DFT results

Ti4Cu8Al3Sb (Pm-3m) by r2SCAN meta-GGA → formation energy -0.2 eV/atom
calcium orthosilicate (Pbam) by r2SCAN meta-GGA → formation energy -3.0 eV/atom [lab value: Ca2SiO4 (β, P21/c): formation enthalpy -538 kcal/mol (single crystal, 298 K)]
antifluorite rubidium(I) oxide (Fm-3m) by r2SCAN meta-GGA → formation energy -1.1 eV/atom [lab value: formation enthalpy -339 kJ/mol (298 K)]
Sr21Bi8Br18 (Fm-3m) by HSEsol → formation energy -1.8 eV/atom